Simulation summary

Task: estimate the r²SCAN-L result for B2NP [No. 38] (remark: doubtful: it includes the strain energy of another functional's geometry).
Answer: excess enthalpy over a mechanical mixture of Fmm2 BN and Fmm2 BP 402.6 meV/atom